Calculated properties

At the r2SCAN+U level, zincochromite (ZnCr₂O₄) (600 K) shows a lattice contribution to the thermal conductivity of 20 W/m-K, a phonon thermal conductivity of the isotopically pure crystal of 20 W/m-K, a phonon thermal conductivity κ_ph in grains of size 100 nm of 10 W/m-K, a lattice component of thermal diffusivity of 5.4 mm²/s, a ρc_v of 3.67 MJ/(m³ K) and a heat-capacity-weighted anharmonic linewidth-to-frequency ratio in percent of 1.3.
According to r2SCAN+U, Na3Li3Fe2F12 (Ia-3d) (at 300 K) has a lattice contribution to the thermal conductivity of 1.7 W/m-K, a phonon thermal conductivity of the isotopically pure crystal of 1.7 W/m-K, a phonon thermal conductivity κ_ph in grains of size 100 nm of 1.5 W/m-K, a lattice component of thermal diffusivity of 0.56 mm²/s, a ρc_v of 2.96 MJ/(m³ K) and a heat-capacity-weighted anharmonic linewidth-to-frequency ratio in percent of 5.9.